* clean monoclinic HfO₂(1̄11) slab, surface Hf atom (bonded to 6 O, and to O of the adsorbate; 1.1 Å below the adsorbate-free surface's top heavy atom; one of 3 alike) beside the adsorbed product of the step Ti(OiPr)4 → Ti(OiPr)3* + OiPr*, adsorption density 0.76 nm⁻²: r2SCAN on r2SCAN+rVV10 geometries (remark: the product may have lower forms) Bader charge of Hf (ground state) 2.65 e, Bader charge of Hf (with the core hole, counting its charge) 2.79 e, range of the initial-state Hf 4f7/2 shifts over the like atoms (highest less lowest) 0.34 eV